Simulation summary

Fe3CoB4 (Pm) (-2.25% biaxial strain in the (001) plane, other dimensions held) was studied in DFT (PBE), where its average nearest-neighbor distance equals 1.926 Å, its shortest Co–neighbor distance in the first coordination shell equals 2.069 Å and its maximum first-shell bond length around cobalt equals 2.117 Å.